Computed values

With MACE-MPA-0 (machine-learned potential), we obtain for InGaPSb in No. 156 (shear strain of +2.25% between the [0001] and [1-100] directions) a ΔE vs. the undeformed cell of 0.969 meV atom⁻¹ and a shear component of the stress tensor of 0.489 GPa.
With GGA-PBEsol, we obtain for Pd3Cu5 in No. 65 (+0.8% uniaxial strain parallel to [001]) a ΔE vs. the undeformed cell of 0.149 meV atom⁻¹ and a uniaxial tensile stress (negative in compression) of 0.704 GPa.
With optPBE-vdW, we obtain for ZrSe5 in No. 63 (-2.4% uniaxial strain parallel to [001]) a ΔE vs. the undeformed cell of 3.459 meV atom⁻¹ and a uniaxial tensile stress (negative in compression) of -1.663 GPa.
With PET-MAD-S 1.6 (machine-learned potential), we obtain for MgSe (magnesium selenide) in No. 160 (+3% uniaxial strain parallel to [1-100]) a ΔE vs. the undeformed cell of 3.475 meV atom⁻¹ and a uniaxial tensile stress (negative in compression) of 1.438 GPa.
Calculations on gamma′-gallium selenide ((0001) in-plane biaxial strain of -4.5%, no out-of-plane cell relaxation) with PBEsol+D3 yield a ΔE vs. the undeformed cell of 41.89 meV atom⁻¹ and an average in-plane stress (σ_xx + σ_yy)/2 (tensile > 0) of -6.795 GPa.
With r2SCAN+D3(BJ)-ATM, we obtain for AgGaSe2O8 in No. 12 ((001) in-plane biaxial strain of -3%, no out-of-plane cell relaxation) a ΔE vs. the undeformed cell of 15.07 meV atom⁻¹ and an average in-plane stress (σ_xx + σ_yy)/2 (tensile > 0) of -6.567 GPa.
Calculations on Mg2Cd3S5 in No. 160 (-0.75% isotropic strain within the (0001) plane) with PET-OMAD-S (machine-learned potential) yield a ΔE vs. the undeformed cell of 0.762 meV atom⁻¹ and an average in-plane stress (σ_xx + σ_yy)/2 (tensile > 0) of -0.703 GPa.
With GGA-PBEsol, we obtain for HfO2 in P42/nmc (-3.6% biaxial strain in the (001) plane) a ΔE vs. the undeformed cell of 58.28 meV atom⁻¹ and an average in-plane stress (σ_xx + σ_yy)/2 (tensile > 0) of -24.76 GPa.